Computed values

1. tetragonal TiAu2Sn (No. 123), neutral Au monovacancy, 32-atom simulation cell: AM05 density of states within about 0.4 eV of the Fermi energy 0.742 states/eV per atom
2. hexagonal BaPdIn (No. 189): optB88-vdW (remark: doubtful: it includes the strain energy of another functional's geometry) formation enthalpy -0.70 eV atom⁻¹